According to rev-vdW-DF2, an atomically thin sheet of tetragonal PbSnO2 (space group P4/nmm) (layer count 3) has a cleavage energy of 0.35 J/m².